Computed values

Formula, Space group, Method, Remark, Magnetic moment per atom [Bohr magnetons per atom]
scheelite-type barium molybdate, -, r²SCAN, -, 0.00
orthorhombic Sc2SnO5, "Cmc21, No. 36", r2SCAN+rVV10, -, 0.00
orthorhombic Fe2GeO5, "Pnnm, No. 58", HSE, -, 0.00
tetragonal SrCuIn5, "I4/mmm, No. 139", r²SCAN, -, 0.00
monoclinic Au2VSb, "C2/m, No. 12", r2SCAN+rVV10, -, 0.00
orthorhombic Ca2Gd2O5, "Pbam, No. 55", r²SCAN, -, 0.00
MnAuNbS4, P4/nmm, r2SCAN+rVV10, -, 0.02
monoclinic ScV2O6, "Cm, No. 8", r2SCAN+U, the magnetic order is undecided, 0.11
trigonal LiYTeS, "P3m1, No. 156", r2SCAN+rVV10, -, 0.00
monoclinic Mn2Ga2Al2Te7Se, "Pm, No. 6", r2SCAN+rVV10, -, 0.00
triclinic LaCu3AlReTc2O12, "P-1, No. 2", r2SCAN+U, -, 0.00
LaCu3FeTc3O12, R-3, r2SCAN+U, -, 0.05
Ni2MoO4, Fd-3m, r2SCAN+U, -, 0.29
monoclinic Zr2CO2, "P21/m, No. 11", r2SCAN+rVV10, -, 0.00
trigonal Li7CdMn6Se7Br7, "P3, No. 143", r2SCAN+U+rVV10, -, 0.00
trigonal CoMoF7, "P-3, No. 147", r2SCAN+U+rVV10, -, 0.00